First-principles data

With r²SCAN, we obtain for Be_{Y} in YAG (Al5Y3O12) (remark: this charge state isn't settled) a d_min(Be–O), q = +2 of 1.71 Å, a Be off-site displacement, q = +2 of 0.79 Å, a d_min(Be–O), q = 0 of 1.59 Å, a Be off-site displacement, q = 0 of 1.31 Å, a d_min(Be–O), q = -1 of 1.59 Å and a Be off-site displacement, q = -1 of 1.26 Å.